Q: What does PET-MAD-S 1.6 (machine-learned potential) give for NbW [Cmmm]?
A: The E$_{f}$ is 0.0 eV per atom.

Task: estimate the vdW-DF-cx result for CsYHgSe$_{3}$ [Cmcm].
Answer: E$_{f}$ -1.4 eV per atom

Task: estimate the GGA-PBE result for Pt$_{4}$NiSi$_{5}$ [P3m1].
Answer: E$_{f}$ -0.5 eV per atom

Q: What does LDA give for ScGa$_{2}$AlO$_{6}$ [Cm]?
A: The E$_{f}$ is -2.9 eV per atom.

Task: estimate the PET-MAD-S 1.6 (machine-learned potential) result for InGa2Al3P6 [Cm].
Answer: E$_{f}$ -0.6 eV per atom

Task: estimate the revPBE result for GeSi3 [Imm2].
Answer: E$_{f}$ 0.0 eV per atom

Q: What does r²SCAN give for CrB4 [Immm] (remark: doubtful: it includes the strain energy of another functional's geometry)?
A: The E$_{f}$ is -0.2 eV per atom.

In experiments on PbO (red, P4/nmm), the formation enthalpy is -1.134 eV/atom (298 K).
Task: estimate the r2SCAN+rVV10 result for PbO [Pmn21] (remark: doubtful: it includes the strain energy of another functional's geometry).
Answer: E$_{f}$ -1.3 eV per atom

Q: What does PBE+D3(BJ) give for a sheet of W2MoS6 [Cm] (1 layer)?
A: The E$_{f}$ is -0.9 eV per atom.

Q: What does GGA-PBEsol give for TaMoN$_{2}$ [P3m1]?
A: The E$_{f}$ is -0.6 eV per atom.

Q: What does SevenNet-l3i5 (machine-learned potential) give for Ta2SeS3 [P3m1] (remark: doubtful: it includes the strain energy of another functional's geometry)?
A: The E$_{f}$ is -1.0 eV per atom.

Q: What does PBE+D3 give for BiSb3Se3Te3 [Cm]?
A: The E$_{f}$ is -0.2 eV per atom.

Q: What does LDA give for MnVInB$_{2}$ [C2/m] (remark: doubtful: it includes the strain energy of another functional's geometry)?
A: The E$_{f}$ is -0.3 eV per atom.

Task: estimate the PET-OMat-S (machine-learned potential) result for CaCo2Ge2 [I4/mmm].
Answer: E$_{f}$ -0.5 eV per atom

Q: What does LDA give for ScInGa$_{2}$Al$_{4}$O$_{12}$ [P1] (remark: doubtful: it includes the strain energy of another functional's geometry)?
A: The E$_{f}$ is -2.9 eV per atom.

Task: estimate the LDA result for ordered Sn$_{0.0625}$Si$_{0.4375}$Ge$_{0.5}$ [F$\bar{4}$3m].
Answer: E$_{f}$ 0.0 eV per atom